DFT (r2SCAN) predicts that Ag5ZnGa8 (space group I-4) has a real permittivity ε′ at 633 nm of -30 and an ε″(633 nm) of 25.

r2SCAN+rVV10 gives PtSeO3 (space group P21/m) a volume per atom of 15 Å3/atom.